Calculated properties

GGA-PBEsol gives S at the Σ11 (113)[11̄0] STGB in fcc Cu (1.18 solute atoms/nm²) (remark: the same calculation in r2SCAN missed its lab check) an E_seg at the most stable site (reference: most stable site in bulk Cu, negative = bound) of -0.35 eV.

GGA-PBEsol gives Al diffusion along the coincidence interface of Cu(111) with Ta-terminated WC-type TaN(0001) (near-coincidence 4:3 cell, rotated through 30°, TaN layer under -0.6% and -0.6% in-plane strain) (remark: the same calculation in r2SCAN missed its lab check; an idealized interface) a solute segregation energy from the preferred site in bulk copper (negative for binding) of -0.10 eV.

RPBE gives oxygen diffusion along the coincidence-site-lattice interface between copper (111) and titanium-terminated TiN(111) (near-coincidence 4:3 cell, rotated through 30°, TiN layer under -2.4% and -2.4% in-plane strain) (remark: the same calculation in r2SCAN missed its lab check; an idealized interface) a solute segregation energy from the preferred site in bulk copper (negative for binding) of -2.86 eV.